## scheelite GdNbO₄ (101) surface, d_slab = 4.7 Å
HISS results
conduction band minimum below the vacuum level: 1.08 eV

## trigonal MgPb₂SSe₂ (112̄0) surface in P3m1, d_slab = 6.1 Å
SCAN+rVV10 results
conduction band minimum below the vacuum level: 3.89 eV

## triclinic Y₆NiBr₁₀ (001) surface in P1̄, d_slab = 8.3 Å
LDA results
conduction band minimum below the vacuum level: 3.74 eV

## YSeO3F in P21/m, (010) surface, 3.5 Å film
r2SCAN results
conduction band minimum below the vacuum level: 2.33 eV

## trigonal Na₂LiCoH₆ (112̄0) surface in P3̄m1, d_slab = 5.0 Å
r2SCAN results
conduction band minimum below the vacuum level: 1.84 eV

## monoclinic SrPb₂O₂Cl₂ in C2/m, two-dimensional (2D) nanosheet, 1L
r2SCAN results
conduction band minimum below the vacuum level: 2.85 eV

## cubic Cs₂SiH₆ (110) surface in Fm3̄m, d_slab = 8.9 Å
N12 results
conduction band minimum below the vacuum level: 1.72 eV

## orthorhombic In₃Ga₂AsSb₄ (100) surface in Imm2, d_slab = 8.9 Å
HSE06 results
conduction band minimum below the vacuum level: 3.82 eV

## orthorhombic La₂WN₄ (001) surface in Fddd, d_slab = 9.8 Å
HSE06 results
conduction band minimum below the vacuum level: 3.35 eV

## orthorhombic IrBiS (100) surface in Pca2₁, d_slab = 6.1 Å
MVS results
conduction band minimum below the vacuum level: 4.22 eV

## Pb3Sn2S5 in C2/m, (100) surface, 10.6 Å film
HLE16 results
conduction band minimum below the vacuum level: 5.11 eV

## LiBaBi in P63/mmc, (11-20) surface, 9.9 Å film
PBEsol results
conduction band minimum below the vacuum level: 2.64 eV

## tetragonal AgAlO₂ (110) surface in I4̄2d, d_slab = 8.7 Å
LDA results
conduction band minimum below the vacuum level: 5.14 eV

## monoclinic MgPbS₂ (100) surface in C2/m, d_slab = 22.5 Å
HSE06 results
conduction band minimum below the vacuum level: 2.82 eV

## monoclinic HfSnSe₄ in P2₁/m, two-dimensional (2D) nanosheet, 1L
LDA results
conduction band minimum below the vacuum level: 5.49 eV

## rhombohedral Bi₂Se₂Te in R3m, two-dimensional (2D) nanosheet, 2L
LDA results
remark: doubtful
conduction band minimum below the vacuum level: 4.75 eV

## rhombohedral HfSn₂Se₆ in R3̄, two-dimensional (2D) nanosheet, 2L
r²SCAN+D3(BJ) results
conduction band minimum below the vacuum level: 5.73 eV

## orthorhombic MnTiO₃ (001) surface in Pnma, d_slab = 10.2 Å
r2SCAN results
remark: not the ground state
conduction band minimum below the vacuum level: 3.56 eV

## CaZnP in C2/m, (001) surface, 12.5 Å film
PBEsol results
conduction band minimum below the vacuum level: 2.17 eV

## orthorhombic MgCdS₂ (100) surface in Pna2₁, d_slab = 10.6 Å
HSE06 results
conduction band minimum below the vacuum level: 3.53 eV

## orthorhombic VOF₂ in Imm2, two-dimensional (2D) nanosheet, 3L
LDA+U results
conduction band minimum below the vacuum level: 5.86 eV

## trigonal Ra₂SrPo₃ (101̄0) surface in P3̄m1, d_slab = 17.4 Å
HSE06 results
conduction band minimum below the vacuum level: 3.25 eV

## Cd4ZnS3Se2 in Cm, (010) surface, 8.2 Å film
BEEF-vdW results
conduction band minimum below the vacuum level: 4.45 eV

## tetragonal GeTe₂ (110) surface in I4̄2d, d_slab = 20.5 Å
PBEsol results
conduction band minimum below the vacuum level: 4.70 eV

## rhombohedral BiSbSeTe₂ in R3m, two-dimensional (2D) nanosheet, 2L
HSE06 results
remark: doubtful
conduction band minimum below the vacuum level: 4.36 eV

## trigonal CdTiTeO₆ (112̄0) surface in P312, d_slab = 7.7 Å
PBEsol results
conduction band minimum below the vacuum level: 5.61 eV

## monoclinic BiAlTe₃ (010) surface in P2₁/m, d_slab = 12.4 Å
HSE06 results
conduction band minimum below the vacuum level: 3.98 eV

## monoclinic Gd₂Si₂O₇ (010) surface in P2₁/c, d_slab = 16.5 Å
HSE06 results
conduction band minimum below the vacuum level: 1.74 eV

## orthorhombic MgCd₂SSe₂ (100) surface in Immm, d_slab = 7.8 Å
PBEsol results
conduction band minimum below the vacuum level: 4.80 eV

## BeHgZn3Te5 in Imm2, (100) surface, 4.3 Å film
N12 results
conduction band minimum below the vacuum level: 3.00 eV

## BaScCuSe3 in P21/m, (010) surface, 8.0 Å film
TM results
conduction band minimum below the vacuum level: 3.03 eV

## orthorhombic SiSn (001) surface in Fmmm, H-terminated 5.5 Å slab
r²SCAN+SOC results
conduction band minimum below the vacuum level: 3.94 eV